Relaxed structures from a DFT study of a Ga dangling bond (backed by three N) near the interface of HfO2 on GaN(0001)

They can include metastable forms and reference structures, such as a clean host or a free molecule. Learned potentials proposed many of the starting structures, and made any amorphous part.

A reaction's end (Ga75H5Hf36N75O74, net moment 1 μB), relaxed in r2SCAN under constraints:
265
Lattice="11.4785 0 0 -0.4415 11.47 0 0.3635 -0.1144 23.3649" pbc="T T T"
N 6.722 0.421 0.083
N 8.942 2.603 0.074
N 5.776 3.382 0.076
N 2.564 3.98 0.115
N 10.975 4.729 0.145
N 4.89 6.382 0.12
N 1.84 7.03 0.136
N 10.256 7.873 0.098
N 1 10.257 0.108
N 0.573 1.596 0.17
N 7.004 8.635 0.206
N 4.166 9.347 0.21
N 8.01 5.639 0.269
N 9.332 10.929 0.321
N 3.668 0.982 0.354
Ga 4.366 4.571 0.719
Ga 0.56 8.432 0.696
Ga 8.822 9.077 0.713
Ga 8.486 0.847 0.782
Ga 10.729 2.916 0.803
Ga 7.546 3.791 0.776
Ga 1.259 5.269 0.793
Ga 9.836 6.113 0.823
Ga 5.842 10.079 0.837
Ga 2.8 10.598 0.758
Ga 5.392 1.629 0.862
Ga 2.247 2.207 0.89
Ga 6.632 6.86 0.944
Ga 3.552 7.609 0.886
Ga -0.333 11.39 0.976
N 8.47 0.766 2.75
N 4.442 4.579 2.718
N 0.514 8.397 2.704
N 8.884 9.14 2.72
N 5.379 1.545 2.796
N 2.269 2.261 2.826
N 10.678 3.008 2.779
N 7.575 3.821 2.751
N 1.356 5.324 2.76
N 9.777 6.107 2.78
N 6.664 6.86 2.848
N 3.577 7.625 2.816
N 5.826 9.979 2.794
N 2.731 10.672 2.754
N -0.374 11.42 2.876
Ga 6.712 0.277 3.421
Ga 3.609 0.983 3.401
Ga 8.903 2.541 3.401
Ga 5.795 3.34 3.387
Ga 2.694 4.064 3.397
Ga 11.084 4.806 3.406
Ga 8.02 5.593 3.426
Ga 4.886 6.339 3.424
Ga 1.795 7.11 3.397
Ga 10.226 7.9 3.378
Ga 7.133 8.671 3.406
Ga 4.057 9.422 3.399
Ga 0.983 10.143 3.418
Ga 9.31 10.915 3.405
Ga 0.504 1.753 3.454
N 5.803 3.316 5.344
N 6.702 0.244 5.366
N 3.601 0.994 5.354
N 0.498 1.767 5.396
N 8.9 2.534 5.366
N 2.704 4.07 5.359
N 11.09 4.825 5.373
N 8.012 5.601 5.379
N 4.908 6.36 5.372
N 1.811 7.118 5.364
N 10.215 7.892 5.355
N 7.133 8.655 5.367
N 4.046 9.409 5.36
N 0.953 10.162 5.377
N 9.326 10.931 5.365
Ga 11.538 -0.027 5.989
Ga 8.462 0.746 6.003
Ga 5.37 1.518 5.962
Ga 2.276 2.275 5.977
Ga 10.66 3.048 6.025
Ga 7.573 3.811 5.987
Ga 4.473 4.579 5.986
Ga 1.376 5.337 6.005
Ga 9.78 6.112 6.009
Ga 6.676 6.877 6.002
Ga 3.579 7.633 5.998
Ga 0.492 8.386 6.018
Ga 8.892 9.155 6.021
Ga 5.807 9.926 5.995
Ga 2.721 10.68 5.991
N 11.538 -0.008 7.946
N 5.38 1.501 7.902
N 2.278 2.277 7.923
N 7.581 3.807 7.937
N 4.485 4.58 7.93
N 5.799 9.916 7.948
N 2.713 10.681 7.94
N 8.465 0.736 7.957
N 10.672 3.055 7.998
N 1.38 5.34 7.975
N 9.774 6.112 7.98
N 6.669 6.883 7.966
N 3.574 7.632 7.963
N 0.479 8.387 7.984
N 8.889 9.164 7.99
Ga 3.615 1.006 8.53
Ga 5.802 3.282 8.525
Ga 2.728 4.055 8.547
Ga 6.688 0.225 8.572
Ga 0.532 1.76 8.592
Ga 8.892 2.52 8.571
Ga 11.096 4.852 8.635
Ga 7.994 5.601 8.576
Ga 4.9 6.36 8.598
Ga 1.815 7.125 8.612
Ga 7.117 8.665 8.627
Ga 4.038 9.415 8.592
Ga 0.939 10.189 8.564
Ga 9.353 10.948 8.62
Ga 10.192 7.887 8.653
N 5.807 3.262 10.449
N 6.698 0.209 10.515
N 3.637 1.01 10.453
N 8.896 2.505 10.536
N 2.764 4.043 10.484
N 7.966 5.595 10.521
N 4.023 9.421 10.549
N 0.929 10.201 10.5
N 0.564 1.773 10.569
N 11.107 4.866 10.645
N 4.873 6.363 10.567
N 1.789 7.124 10.598
N 10.169 7.892 10.644
N 7.106 8.679 10.597
N 9.376 10.963 10.591
Ga 7.54 3.79 11.045
Ga 5.391 1.5 11.143
Ga 2.372 2.273 11.129
Ga 10.673 3.04 11.078
Ga 4.526 4.533 11.134
Ga 1.47 5.281 11.148
Ga 0.468 8.457 11.139
Ga 2.702 10.725 11.087
Ga 8.433 0.706 11.152
Ga 6.659 6.888 11.162
Ga 3.56 7.662 11.197
Ga 8.853 9.198 11.245
Ga 11.586 -0.007 11.251
Ga 9.689 6.101 11.296
Ga 5.758 9.954 11.26
O 5.358 1.269 12.937
O 10.609 2.816 12.929
O 7.489 3.66 12.902
O 2.484 11.027 12.868
O 2.503 2.377 13.014
O 4.819 4.231 12.954
O 2.078 5.268 12.952
O 6.413 6.892 13.002
O 0.604 8.635 13.011
O 0.276 0.049 13.137
O 8.278 0.703 13.053
O 9.212 6.089 13.055
O 3.374 7.873 13.081
O 8.703 9.577 13.099
O 5.656 9.909 13.11
H 9.511 10.032 13.389
Hf 8.82 2.505 13.912
Hf 1.527 7.043 13.896
Hf 0.702 1.919 13.981
Hf 6.497 5.089 14.108
H 8.925 8.133 14.063
Hf 3.949 0.806 14.169
Hf 5.109 8.005 14.207
Hf 3.375 4.345 14.357
Hf 1.253 10.186 14.37
Hf 6.945 10.998 14.52
O 4.723 6.023 14.631
O 11.422 6.002 14.668
O 8.855 4.153 15.049
Hf 9.417 6.247 15.009
O 6.711 8.995 15.041
O 1.892 0.79 15.148
O 1.489 3.402 15.179
O 3.125 10.433 15.161
O 10.472 1.852 15.356
O 3.994 2.505 15.447
O 2.414 5.918 15.417
O 5.643 0.351 15.518
O 1.454 8.287 15.484
O 7.807 1.748 15.556
O 7.418 6.355 15.617
O 6.021 4.084 15.78
O 11.312 10.162 15.796
O 8.542 10.687 15.847
O 4.27 8.355 16.152
Hf 0.684 4.933 16.301
O 9.703 7.924 16.374
Hf 10.691 0.181 16.678
Hf 6.041 2.196 16.693
Hf 7.803 8.802 16.68
O 9.982 5.257 16.822
Hf 9.332 3.142 16.889
Hf 4.244 10.372 16.856
Hf 2.532 2.191 17.028
Hf 2.962 7.096 17.034
Hf 0.002 8.596 17.209
O 6.257 10.132 17.201
O 2.437 4.328 17.321
O 4.634 5.833 17.32
Hf 6.658 5.46 17.435
O 0.842 1.207 17.543
O 0.73 6.571 17.499
O 7.521 3.454 17.611
O 11.367 3.604 17.593
O 3.562 0.491 17.689
O 2.058 8.878 17.891
O 9.785 1.442 18.031
O 6.856 7.496 17.957
O 4.415 2.792 18.111
O 10.653 10.226 18.2
O 6.137 0.909 18.351
O 8.23 9.546 18.679
Hf 3.809 4.682 18.803
Hf 10.403 5.634 18.826
O 8.432 5.817 18.786
O 4.426 9.882 18.876
O 3.053 6.683 19.097
O 10.51 7.658 19.136
Hf 11.518 2.277 19.185
Hf 6.414 10.556 19.19
O 2.083 2.808 19.329
O 5.85 4.835 19.261
Hf 4.353 1.089 19.621
O 10.07 3.747 19.626
Hf 7.924 7.572 19.741
Hf 2.866 8.933 19.728
Hf 9.667 10.473 19.957
O 11.423 0.569 20.303
O 8.386 0.169 20.438
O 2.37 10.735 20.361
O 6.46 8.918 20.459
O 5.553 2.484 20.699
O 5.741 0.045 20.764
O 1.304 5.152 20.807
O 1.379 7.925 20.869
O 3.874 4.68 20.956
O 9.06 8.738 21.009
O 10.017 5.923 21.058
O 4.021 7.92 21.116
Hf 6.139 4.392 21.167
O 6.888 6.446 21.183
O 11.182 9.867 21.247
O 2.951 1.505 21.301
O 11.639 2.851 21.291
O 7.93 3.423 21.264
Hf 10.865 7.824 21.295
Hf 2.105 3.35 21.438
Hf 2.645 6.434 21.42
Hf 7.114 1.341 21.502
Hf 1.449 -0.045 21.61
Hf 9.979 3.951 21.658
Hf 5.782 8.018 22.07
H 8.268 5.763 22.643
H 3.986 0.975 22.701
H 9.796 10.82 22.674

A reaction's end (Ga75H5Hf36N75O74, net moment 1 μB), relaxed in r2SCAN:
265
Lattice="11.4785 0 0 -0.4415 11.47 0 0.3635 -0.1144 23.3649" pbc="T T T"
N 6.722 0.415 0.092
N 8.948 2.592 0.072
N 5.782 3.362 0.072
N 2.57 3.966 0.108
N 10.978 4.719 0.148
N 4.891 6.369 0.107
N 1.835 7.021 0.119
N 10.253 7.867 0.103
N 0.997 10.246 0.113
N 0.567 1.573 0.185
N 6.997 8.628 0.2
N 4.165 9.338 0.209
N 8.012 5.629 0.266
N 9.328 10.919 0.328
N 3.668 0.97 0.357
Ga 4.372 4.557 0.711
Ga 0.56 8.423 0.696
Ga 8.814 9.07 0.714
Ga 8.486 0.838 0.786
Ga 10.735 2.901 0.81
Ga 7.548 3.78 0.774
Ga 1.265 5.26 0.783
Ga 9.836 6.104 0.823
Ga 5.84 10.072 0.835
Ga 2.799 10.587 0.757
Ga 5.391 1.615 0.871
Ga 2.246 2.193 0.887
Ga 6.63 6.852 0.933
Ga 3.55 7.596 0.875
Ga -0.337 11.371 0.99
N 7.576 3.807 2.745
N 4.445 4.566 2.71
N 1.36 5.311 2.749
N 0.517 8.385 2.7
N 8.882 9.129 2.717
N 8.47 0.758 2.751
N 5.378 1.536 2.801
N 2.269 2.25 2.823
N 10.678 2.996 2.779
N 9.779 6.095 2.775
N 6.664 6.848 2.838
N 3.578 7.613 2.803
N 5.826 9.969 2.791
N 2.732 10.662 2.75
N -0.374 11.407 2.884
Ga 6.712 0.268 3.418
Ga 3.608 0.972 3.401
Ga 8.904 2.531 3.402
Ga 5.797 3.33 3.388
Ga 2.697 4.052 3.393
Ga 11.089 4.794 3.398
Ga 8.02 5.581 3.415
Ga 4.886 6.326 3.415
Ga 1.799 7.096 3.389
Ga 10.227 7.889 3.371
Ga 7.13 8.658 3.399
Ga 4.056 9.41 3.391
Ga 0.986 10.132 3.415
Ga 9.308 10.905 3.405
Ga 0.505 1.742 3.454
N 5.805 3.307 5.343
N 10.22 7.879 5.344
N 4.044 9.398 5.349
N 6.701 0.237 5.36
N 3.602 0.985 5.353
N 0.5 1.757 5.394
N 8.902 2.526 5.366
N 2.706 4.058 5.355
N 11.097 4.809 5.362
N 8.013 5.585 5.364
N 4.907 6.347 5.362
N 1.818 7.103 5.353
N 7.13 8.641 5.357
N 0.958 10.155 5.368
N 9.325 10.922 5.359
Ga 8.462 0.737 5.998
Ga 5.371 1.51 5.961
Ga 2.277 2.264 5.976
Ga 10.663 3.037 6.024
Ga 7.574 3.801 5.988
Ga 4.474 4.568 5.985
Ga 1.379 5.326 6.001
Ga 9.781 6.093 5.987
Ga 6.676 6.858 5.986
Ga 3.584 7.623 5.992
Ga 0.503 8.376 5.997
Ga 8.892 9.143 6.001
Ga 5.804 9.918 5.979
Ga 2.725 10.67 5.989
Ga 11.099 11.431 5.981
N 11.542 -0.02 7.935
N 5.38 1.495 7.902
N 2.277 2.267 7.923
N 7.583 3.798 7.94
N 4.485 4.568 7.93
N 9.775 6.086 7.948
N 6.67 6.857 7.944
N 5.793 9.914 7.926
N 2.718 10.675 7.938
N 8.463 0.727 7.95
N 10.674 3.043 7.998
N 1.381 5.331 7.971
N 3.583 7.624 7.957
N 0.501 8.381 7.953
N 8.892 9.148 7.963
Ga 3.616 0.999 8.533
Ga 5.804 3.273 8.528
Ga 2.726 4.044 8.545
Ga 6.687 0.215 8.565
Ga 0.532 1.745 8.591
Ga 8.893 2.509 8.571
Ga 11.095 4.843 8.633
Ga 8.003 5.595 8.574
Ga 4.904 6.35 8.594
Ga 1.824 7.117 8.604
Ga 10.214 7.863 8.585
Ga 7.106 8.648 8.575
Ga 4.042 9.409 8.592
Ga 0.943 10.18 8.555
Ga 9.353 10.934 8.598
N 6.695 0.203 10.508
N 3.637 1.008 10.458
N 8.894 2.496 10.54
N 5.812 3.255 10.456
N 2.759 4.033 10.482
N 7.981 5.596 10.528
N 10.222 7.845 10.533
N 7.073 8.658 10.52
N 0.934 10.197 10.493
N 0.562 1.755 10.569
N 11.103 4.855 10.648
N 4.875 6.35 10.565
N 1.804 7.117 10.591
N 4.027 9.421 10.553
N 9.373 10.945 10.569
Ga 7.545 3.792 11.04
Ga 8.435 0.685 11.136
Ga 5.392 1.49 11.149
Ga 2.365 2.265 11.134
Ga 10.677 3.027 11.072
Ga 4.52 4.523 11.124
Ga 1.466 5.279 11.136
Ga 6.66 6.889 11.149
Ga 0.472 8.448 11.113
Ga 8.869 9.115 11.14
Ga 2.703 10.722 11.09
Ga 11.575 -0.028 11.247
Ga 3.568 7.659 11.198
Ga 9.704 6.123 11.296
Ga 5.777 9.943 11.251
O 5.348 1.266 12.947
O 10.614 2.811 12.926
O 7.515 3.731 12.91
O 4.793 4.22 12.95
O 2.06 5.276 12.946
O 2.459 11.052 12.867
O 8.282 0.711 13.037
O 2.478 2.401 13.024
O 6.409 6.92 12.995
O 0.606 8.637 12.99
O 0.233 0.042 13.147
O 9.274 6.324 13.071
O 3.382 7.893 13.084
H 8.817 9.271 13.141
O 5.723 9.907 13.108
H 9.678 10.45 13.704
Hf 8.814 2.523 13.886
Hf 1.525 7.056 13.886
O 8.908 9.888 13.93
Hf 0.692 1.922 14.002
Hf 6.428 5.112 14.104
Hf 3.943 0.808 14.188
Hf 5.132 8.057 14.2
Hf 3.337 4.345 14.339
Hf 1.24 10.192 14.364
O 4.694 6.044 14.614
Hf 6.996 11.076 14.59
O 11.433 5.995 14.682
O 8.983 4.141 15.046
Hf 9.425 6.227 15.019
O 1.887 0.789 15.148
O 6.735 9.04 15.085
O 1.47 3.408 15.209
O 3.115 10.426 15.151
O 10.465 1.839 15.378
O 3.981 2.523 15.441
O 2.409 5.932 15.416
O 7.76 1.733 15.473
O 1.422 8.303 15.472
O 5.617 0.349 15.564
O 7.426 6.315 15.57
O 6.03 4.087 15.781
O 11.294 10.193 15.799
O 4.271 8.362 16.141
O 8.459 10.839 16.14
Hf 0.694 4.967 16.323
O 9.689 7.957 16.266
Hf 10.711 0.203 16.745
Hf 6.036 2.201 16.7
Hf 7.825 8.886 16.724
Hf 9.388 3.164 16.898
O 9.986 5.287 16.859
Hf 4.205 10.37 16.876
Hf 2.543 2.228 17.045
Hf 2.981 7.102 17.029
Hf -0.009 8.605 17.182
O 2.451 4.374 17.335
O 4.667 5.858 17.321
O 6.188 10.087 17.27
Hf 6.691 5.457 17.429
O 0.733 6.613 17.512
O 0.863 1.236 17.573
O 7.559 3.448 17.576
O 11.389 3.648 17.639
O 3.562 0.526 17.687
O 6.927 7.487 17.93
O 2.082 8.91 17.86
O 9.823 1.497 18.078
O 4.438 2.823 18.088
O 10.663 10.215 18.229
O 6.152 0.938 18.372
O 8.218 9.57 18.724
Hf 3.839 4.707 18.802
O 8.432 5.781 18.832
Hf 10.406 5.625 18.869
O 4.378 9.973 18.928
O 3.071 6.711 19.089
O 10.426 7.657 19.134
Hf 11.543 2.292 19.216
Hf 6.395 10.578 19.226
O 2.151 2.791 19.321
O 5.875 4.837 19.252
Hf 4.351 1.101 19.621
O 10.086 3.738 19.668
Hf 7.941 7.574 19.737
Hf 2.837 8.961 19.727
Hf 9.652 10.487 19.986
O 11.402 0.587 20.326
O 6.438 8.903 20.441
O 2.311 10.744 20.365
O 8.377 0.186 20.466
O 5.543 2.508 20.697
O 1.326 5.143 20.747
O 5.729 0.071 20.795
O 1.344 7.922 20.837
O 3.892 4.715 20.956
O 9.041 8.749 21.037
O 10.043 5.919 21.087
O 3.994 7.95 21.121
Hf 6.157 4.41 21.165
O 6.894 6.453 21.183
O 2.953 1.5 21.324
O 11.693 2.863 21.311
O 7.936 3.437 21.276
Hf 10.841 7.839 21.312
O 11.162 9.881 21.273
Hf 2.159 3.363 21.424
Hf 2.628 6.452 21.393
Hf 7.104 1.368 21.525
Hf 1.426 -0.023 21.637
Hf 10.001 3.941 21.688
Hf 5.772 8.017 22.061
H 8.273 5.751 22.639
H 3.992 0.961 22.704
H 9.798 10.809 22.682

A reaction's end (Ga75H5Hf36N75O74, net moment 1 μB), relaxed in r2SCAN:
265
Lattice="11.4785 0 0 -0.4415 11.47 0 0.3635 -0.1144 23.3649" pbc="T T T"
N 6.716 0.43 0.077
N 8.947 2.607 0.056
N 5.776 3.382 0.056
N 2.56 3.979 0.103
N 10.977 4.726 0.124
N 4.886 6.384 0.11
N 1.827 7.026 0.118
N 10.249 7.881 0.099
N 0.997 10.259 0.098
N 0.571 1.593 0.162
N 6.995 8.643 0.198
N 4.159 9.35 0.203
N 8.008 5.644 0.26
N 9.325 10.934 0.317
N 3.669 0.983 0.36
Ga 4.366 4.573 0.714
Ga 0.556 8.436 0.699
Ga 8.812 9.086 0.72
Ga 8.481 0.853 0.777
Ga 10.732 2.917 0.806
Ga 7.547 3.797 0.769
Ga 1.256 5.269 0.791
Ga 9.835 6.112 0.815
Ga 5.837 10.088 0.836
Ga 2.796 10.602 0.762
Ga 5.391 1.634 0.868
Ga 2.244 2.204 0.89
Ga 6.632 6.865 0.939
Ga 3.539 7.606 0.883
Ga -0.34 11.392 0.975
N 8.466 0.777 2.741
N 7.573 3.829 2.739
N 4.441 4.585 2.707
N 0.512 8.405 2.697
N 8.878 9.149 2.717
N 5.377 1.556 2.796
N 2.266 2.269 2.821
N 10.675 3.015 2.773
N 1.353 5.329 2.751
N 9.776 6.113 2.768
N 6.662 6.868 2.841
N 3.572 7.631 2.808
N 5.822 9.989 2.788
N 2.727 10.679 2.75
N -0.377 11.427 2.87
Ga 6.71 0.287 3.42
Ga 3.607 0.991 3.401
Ga 8.899 2.55 3.399
Ga 5.795 3.35 3.388
Ga 2.693 4.072 3.395
Ga 11.081 4.814 3.405
Ga 8.019 5.601 3.421
Ga 4.884 6.345 3.421
Ga 1.791 7.117 3.394
Ga 10.222 7.907 3.373
Ga 7.127 8.679 3.405
Ga 4.053 9.43 3.397
Ga 0.979 10.152 3.417
Ga 9.306 10.926 3.403
Ga 0.501 1.761 3.453
N 5.804 3.331 5.343
N 10.213 7.905 5.347
N 6.7 0.258 5.364
N 3.601 1.008 5.351
N 0.496 1.779 5.391
N 8.897 2.549 5.362
N 2.704 4.082 5.354
N 11.088 4.838 5.37
N 8.012 5.614 5.374
N 4.907 6.371 5.368
N 1.809 7.13 5.357
N 7.128 8.665 5.364
N 4.043 9.421 5.354
N 0.951 10.177 5.372
N 9.323 10.946 5.359
Ga 11.535 -0.014 5.988
Ga 8.461 0.762 6.001
Ga 5.37 1.533 5.962
Ga 2.274 2.288 5.973
Ga 10.658 3.06 6.022
Ga 7.573 3.827 5.988
Ga 4.472 4.59 5.986
Ga 1.374 5.35 6.001
Ga 9.777 6.128 6.007
Ga 6.675 6.887 6.001
Ga 3.577 7.645 5.991
Ga 0.49 8.401 6.01
Ga 8.889 9.17 6.012
Ga 5.804 9.939 5.989
Ga 2.719 10.693 5.987
N 11.537 0.01 7.946
N 5.381 1.523 7.906
N 2.276 2.293 7.921
N 7.583 3.832 7.943
N 4.485 4.593 7.934
N 5.795 9.934 7.944
N 2.711 10.701 7.936
N 8.463 0.758 7.958
N 10.671 3.071 7.998
N 1.377 5.357 7.973
N 9.772 6.137 7.985
N 6.668 6.894 7.973
N 3.571 7.648 7.958
N 0.479 8.409 7.976
N 8.884 9.189 7.981
Ga 3.614 1.025 8.525
Ga 5.81 3.302 8.53
Ga 2.723 4.07 8.539
Ga 6.688 0.242 8.564
Ga 0.532 1.777 8.59
Ga 8.892 2.541 8.572
Ga 11.092 4.868 8.627
Ga 7.999 5.62 8.585
Ga 4.893 6.375 8.589
Ga 1.81 7.144 8.603
Ga 10.192 7.922 8.639
Ga 7.116 8.683 8.611
Ga 4.032 9.432 8.58
Ga 0.939 10.207 8.559
Ga 9.351 10.969 8.617
N 6.701 0.222 10.513
N 3.639 1.035 10.452
N 8.895 2.531 10.543
N 5.827 3.287 10.465
N 2.759 4.062 10.48
N 4.015 9.44 10.542
N 0.934 10.22 10.5
N 0.568 1.788 10.576
N 7.983 5.626 10.559
N 4.857 6.376 10.574
N 1.782 7.146 10.595
N 10.163 7.951 10.641
N 7.098 8.694 10.585
N 9.372 10.991 10.595
N 11.093 4.89 10.666
Ga 8.433 0.738 11.144
Ga 5.394 1.516 11.13
Ga 2.373 2.296 11.127
Ga 10.675 3.051 11.078
Ga 7.557 3.813 11.077
Ga 4.519 4.54 11.121
Ga 1.462 5.305 11.132
Ga 6.626 6.909 11.126
Ga 0.47 8.481 11.144
Ga 2.702 10.751 11.08
Ga 11.586 0.004 11.245
Ga 9.72 6.167 11.242
Ga 3.544 7.686 11.189
Ga 5.75 9.962 11.222
Ga 8.829 9.246 11.254
O 5.383 1.274 12.924
O 10.632 2.814 12.931
O 2.067 5.262 12.939
O 2.516 11.04 12.87
O 2.525 2.418 13.025
O 7.581 3.747 12.961
O 4.807 4.199 12.951
O 6.514 6.888 13.01
H 8.261 6.889 13.045
O 0.607 8.651 13.024
O 0.316 0.035 13.132
O 8.274 0.745 13.055
O 9.167 6.494 13.11
O 3.36 7.88 13.083
O 8.578 9.589 13.112
O 5.672 9.861 13.09
H 9.428 9.858 13.49
Hf 1.509 7.033 13.883
Hf 0.71 1.882 13.973
Hf 8.875 2.499 13.958
Hf 6.394 5.052 14.117
Hf 3.995 0.807 14.173
Hf 5.089 8 14.214
Hf 3.294 4.293 14.306
Hf 1.291 10.186 14.368
Hf 7.002 10.877 14.391
O 4.684 6.039 14.588
O 11.389 5.973 14.651
O 1.929 0.775 15.142
O 9.129 4.132 15.084
O 6.725 8.924 15.062
O 3.179 10.425 15.146
O 1.494 3.376 15.191
Hf 9.445 6.201 15.201
O 10.522 1.76 15.323
O 4.007 2.5 15.446
O 2.393 5.876 15.407
O 5.729 0.353 15.488
O 1.486 8.261 15.481
O 7.44 6.257 15.571
O 7.908 1.867 15.672
O 6.042 4.069 15.799
O -0.137 10.135 15.801
O 8.544 10.681 15.813
O 4.279 8.357 16.147
Hf 0.679 4.905 16.319
O 9.679 7.938 16.303
Hf 10.721 0.161 16.667
Hf 6.058 2.184 16.703
Hf 7.81 8.876 16.719
Hf 4.28 10.398 16.846
O 9.978 5.284 16.949
Hf 2.534 2.185 17.021
Hf 9.306 3.097 16.955
Hf 2.956 7.096 17.003
Hf 0.02 8.591 17.232
O 6.265 10.14 17.23
O 4.63 5.819 17.288
O 2.404 4.332 17.36
O 0.866 1.148 17.541
O 11.38 3.516 17.528
Hf 6.652 5.45 17.461
O 0.726 6.567 17.489
O 3.596 0.507 17.658
O 7.514 3.486 17.676
O 6.892 7.484 17.919
O 2.022 8.879 17.889
O 9.8 1.395 18.046
O 4.44 2.828 18.093
O 10.632 10.203 18.203
O 6.129 0.915 18.353
O 8.208 9.57 18.708
Hf 3.802 4.708 18.804
Hf 10.42 5.655 18.916
O 8.437 5.825 18.873
O 4.413 9.868 18.857
O 3.073 6.716 19.062
O 10.509 7.682 19.133
Hf 11.552 2.252 19.171
Hf 6.384 10.575 19.226
O 2.156 2.683 19.298
O 5.836 4.892 19.275
Hf 4.324 1.162 19.611
O 10.091 3.718 19.607
Hf 2.857 8.941 19.718
Hf 7.89 7.588 19.751
Hf 9.651 10.489 19.964
O 11.408 0.575 20.308
O 2.338 10.737 20.346
O 8.361 0.179 20.455
O 6.417 8.918 20.459
O 5.545 2.522 20.676
O 1.367 5.109 20.662
O 5.702 0.081 20.761
O 1.352 7.905 20.846
O 3.887 4.692 20.964
O 9.042 8.74 21.009
O 10.087 5.904 21.084
O 3.993 7.915 21.117
Hf 6.144 4.422 21.182
O 6.887 6.463 21.2
O 2.964 1.501 21.331
O 11.68 2.858 21.271
O 7.93 3.436 21.254
Hf 10.849 7.852 21.318
O 11.164 9.882 21.256
Hf 2.142 3.348 21.444
Hf 2.625 6.437 21.404
Hf 7.089 1.366 21.509
Hf 1.445 -0.039 21.621
Hf 9.994 3.916 21.659
Hf 5.756 8.026 22.09
H 8.271 5.765 22.634
H 3.991 0.97 22.706
H 9.789 10.823 22.67
